Q: What does optB86b-vdW give for a bilayer of MoSiGeN4 (N-Ge-N-Mo-N-Si-N from the bottom) on MoSi2N4 midway between AbBcBbA BaAcAaB and AbBcBbA CbBaBbC stacking (site order bottom to top, uppercase = anion, coherently strained layers) (remark: not checked against measurements)?
A: The ΔE relative to AbBcBbA BaAcAaB stacking is 29.91 meV per unit cell, the perpendicular distance between facing atomic planes of neighbouring layers is 3.024 Å and the potential step (top vacuum minus bottom vacuum) is 573.0 mV.